DFT results

Q: What does r2SCAN+U give for Cr2S3O12 (P2_1/c)?
A: The mean Bader basin volume V_Bader of Cr is 7.7 Å³, the mean Bader basin volume V_Bader of S is 3.3 Å³ and the mean Bader basin volume V_Bader of O is 14.6 Å³.

Q: What does r2SCAN+rVV10 give for ZnFrI3 (Cmc2_1)?
A: The mean Bader basin volume V_Bader of Fr is 46.4 Å³, the mean Bader basin volume V_Bader of Zn is 15.2 Å³ and the mean Bader basin volume V_Bader of I is 50.1 Å³.

Task: estimate the r2SCAN result for Ir3LaB2 (P6/mmm).
Answer: mean Bader basin volume V_Bader of La 17.7 Å³, mean Bader basin volume V_Bader of Ir 17.1 Å³ and mean Bader basin volume V_Bader of B 7.2 Å³

Q: What does r2SCAN give for HfAlSi (Cmcm)?
A: The mean Bader basin volume V_Bader of Hf is 14.8 Å³, the mean Bader basin volume V_Bader of Al is 16.7 Å³ and the mean Bader basin volume V_Bader of Si is 19.2 Å³.

Q: What does r2SCAN give for Ir3Ge4 (Pnma)?
A: The mean Bader basin volume V_Bader of Ir is 19.3 Å³ and the mean Bader basin volume V_Bader of Ge is 13.4 Å³.

Task: estimate the r2SCAN result for PtPd3V (Cmcm).
Answer: mean Bader basin volume V_Bader of V 9.7 Å³, mean Bader basin volume V_Bader of Pd 15.3 Å³ and mean Bader basin volume V_Bader of Pt 17.8 Å³

Task: estimate the r2SCAN result for PuNi2K2S4 (C2/m).
Answer: mean Bader basin volume V_Bader of K 21.1 Å³, mean Bader basin volume V_Bader of Ni 12.6 Å³, mean Bader basin volume V_Bader of Pu 19.0 Å³ and mean Bader basin volume V_Bader of S 28.1 Å³

Task: estimate the r2SCAN+rVV10 result for PaCaK2Se4 (P2/m).
Answer: mean Bader basin volume V_Bader of K 21.5 Å³, mean Bader basin volume V_Bader of Ca 14.0 Å³, mean Bader basin volume V_Bader of Pa 21.7 Å³ and mean Bader basin volume V_Bader of Se 39.7 Å³

Task: estimate the r2SCAN result for AuTa2 (P4_2/mnm).
Answer: mean Bader basin volume V_Bader of Ta 16.0 Å³ and mean Bader basin volume V_Bader of Au 20.7 Å³

Task: estimate the r2SCAN result for In2Pt3Ge (Cmcm).
Answer: mean Bader basin volume V_Bader of Pt 21.7 Å³, mean Bader basin volume V_Bader of In 17.3 Å³ and mean Bader basin volume V_Bader of Ge 13.8 Å³

Task: estimate the r2SCAN+U result for Eu2Cu(SO4)2(TeO3)2 (P-1).
Answer: mean Bader basin volume V_Bader of Eu 15.0 Å³, mean Bader basin volume V_Bader of Cu 8.9 Å³, mean Bader basin volume V_Bader of Te 18.1 Å³, mean Bader basin volume V_Bader of S 3.5 Å³ and mean Bader basin volume V_Bader of O 14.8 Å³

Q: What does r2SCAN give for IrPdSn4 (P4/mmm)?
A: The mean Bader basin volume V_Bader of Ir is 24.2 Å³, the mean Bader basin volume V_Bader of Pd is 21.1 Å³ and the mean Bader basin volume V_Bader of Sn is 21.6 Å³.

Q: What does r2SCAN+rVV10 give for Al2(SeO3)3·6H2O (P-62c)?
A: The mean Bader basin volume V_Bader of Al is 3.2 Å³, the mean Bader basin volume V_Bader of H is 1.4 Å³, the mean Bader basin volume V_Bader of Se is 16.9 Å³ and the mean Bader basin volume V_Bader of O is 15.7 Å³.

Q: What does r2SCAN give for RuIrTe4 (P2/m)?
A: The mean Bader basin volume V_Bader of Ru is 17.9 Å³, the mean Bader basin volume V_Bader of Ir is 20.7 Å³ and the mean Bader basin volume V_Bader of Te is 26.0 Å³.

Task: estimate the r2SCAN result for LiSr2Pt4Si3 (P-4m2).
Answer: mean Bader basin volume V_Bader of Li 3.2 Å³, mean Bader basin volume V_Bader of Sr 17.0 Å³, mean Bader basin volume V_Bader of Pt 26.1 Å³ and mean Bader basin volume V_Bader of Si 13.9 Å³

Task: estimate the r2SCAN+rVV10 result for N2H8PO3F (Pna2_1).
Answer: mean Bader basin volume V_Bader of N 16.8 Å³, mean Bader basin volume V_Bader of H 2.5 Å³, mean Bader basin volume V_Bader of P 3.0 Å³, mean Bader basin volume V_Bader of O 18.3 Å³ and mean Bader basin volume V_Bader of F 16.4 Å³

Q: What does r2SCAN give for Rh2ZrSr (P4/mmm)?
A: The mean Bader basin volume V_Bader of Sr is 18.0 Å³, the mean Bader basin volume V_Bader of Zr is 13.2 Å³ and the mean Bader basin volume V_Bader of Rh is 25.0 Å³.

Q: What does r2SCAN give for Ba2LaCu4O8 (Cmmm)?
A: The mean Bader basin volume V_Bader of Ba is 22.4 Å³, the mean Bader basin volume V_Bader of La is 17.0 Å³, the mean Bader basin volume V_Bader of Cu is 11.5 Å³ and the mean Bader basin volume V_Bader of O is 12.7 Å³.

Q: What does r2SCAN give for SrIrIn4 (Cmcm)?
A: The mean Bader basin volume V_Bader of Sr is 19.6 Å³, the mean Bader basin volume V_Bader of Ir is 26.1 Å³ and the mean Bader basin volume V_Bader of In is 25.2 Å³.

Q: What does r2SCAN give for Mo3Ta (Immm)?
A: The mean Bader basin volume V_Bader of Ta is 15.1 Å³ and the mean Bader basin volume V_Bader of Mo is 16.5 Å³.

Q: What does r2SCAN give for Co2Sr2P2N (C2/m)?
A: The mean Bader basin volume V_Bader of Sr is 17.7 Å³, the mean Bader basin volume V_Bader of Co is 12.1 Å³, the mean Bader basin volume V_Bader of P is 24.3 Å³ and the mean Bader basin volume V_Bader of N is 13.7 Å³.

Q: What does r2SCAN give for KSeO3F (P-3m1)?
A: The mean Bader basin volume V_Bader of K is 20.4 Å³, the mean Bader basin volume V_Bader of Se is 9.0 Å³, the mean Bader basin volume V_Bader of O is 19.6 Å³ and the mean Bader basin volume V_Bader of F is 18.4 Å³.

Q: What does r2SCAN give for HfRuTe (F-43m)?
A: The mean Bader basin volume V_Bader of Hf is 14.9 Å³, the mean Bader basin volume V_Bader of Ru is 20.6 Å³ and the mean Bader basin volume V_Bader of Te is 25.8 Å³.

Q: What does r2SCAN+rVV10 give for ThRaAs2 (R-3m)?
A: The mean Bader basin volume V_Bader of Ra is 32.7 Å³, the mean Bader basin volume V_Bader of Th is 24.0 Å³ and the mean Bader basin volume V_Bader of As is 37.5 Å³.